Calculated properties

Task: estimate the r2SCAN result for Cd2ScNbO6 (P21/c).
Answer: average volume of cadmium atoms by Bader partitioning 13.9 Å³, average volume of scandium atoms by Bader partitioning 8.2 Å³, average volume of niobium atoms by Bader partitioning 8.8 Å³ and average volume of oxygen atoms by Bader partitioning 12.5 Å³

Task: estimate the r²SCAN shifted to the HSE06 gap result for NaCa2PuO6 (P21/c).
Answer: long-wavelength refractive index 2.06, electronic dielectric constant 4.26, real part of the complex refractive index at 589 nm 2.15, long-wavelength Δn 0.037, optical anisotropy Δn (589 nm) 0.042 and Abbe coefficient 15

Task: estimate the r²SCAN+U shifted to the HSE06 gap result for RbCoCrF6 (C2/m).
Answer: principal index of refraction at λ = 589 nm with vibration direction 7° from c 1.50, 589 nm index of refraction with vibration direction approximately normal to (100) 1.52 and n (E ∥ b, λ = 589 nm) 1.52

Q: What does r²SCAN+rVV10 give for C11H9N3O2S (P21)?
A: The formation energy is 0.0 eV per atom.

Q: What does HSE06 give for Nd3NiGaS7 (P63) (remark: 4f levels left out)?
A: The calculated bandgap energy is 2.9 eV.

Task: estimate the r²SCAN+rVV10 result for Zr3Se2 (I4/mmm).
Answer: ω_p 3.44 eV, rms electron group velocity at E_F 5.29 ×10⁵ m/s, product of resistivity and mean free path 23.9 ×10⁻¹⁶ Ω m², ω_p,min 0.86 eV, ħω_p (max) 4.17 eV and ρ_0λ along the best axis 16.3 ×10⁻¹⁶ Ω m²

Q: What does r2SCAN give for the 121Sb Mössbauer spectrum of Y2InSbO7 (Imma)?
A: The chemical isomer shift of antimony with respect to InSb is 8.15 mm/s, the eQV_zz(Sb) is -5.05 mm/s, the main component V_zz of the EFG tensor at Sb is 11.5 ×10²¹ V/m² and the EFG asymmetry parameter η at the Sb site is 0.39.

Task: estimate the r2SCAN result for YSc2Ga6 (P6/mmm).
Answer: average interband ε₂ between 800 and 2500 nm 23

Q: What does r2SCAN give for YF3 (P63cm)?
A: The ab-plane hole mass is 20 m₀ and the m_h* (∥ c) is 3.2 m₀.

Task: estimate the r²SCAN+U result for RbZn2NpCl8 (R-3).
Answer: μ_0M_s 0.14 T

Task: estimate the r2SCAN result for Ti2RhGa (P4/mmm) (remark: metallic, and in good metals electrons carry most of the heat).
Answer: bulk/shear modulus ratio 3.80, longitudinal sound velocity v_L 5.31 km/s, v_t 2.34 km/s, mean sound speed 2.65 km/s, θ_D 319 K and κ_ph,min 0.91 W/m·K

Q: What does r²SCAN+rVV10 give for CaIn2Bi5 (I4/mmm)?
A: The Ca 3d PDOS at E_F (states/eV/Ca atom) is 0.37, the In 5s PDOS at E_F (states/eV/In atom) is 0.18, the In 5p PDOS at E_F (states/eV/In atom) is 0.28, the Bi 6s PDOS at E_F (states/eV/Bi atom) is 0.031 and the Bi 6p PDOS at E_F (states/eV/Bi atom) is 0.68.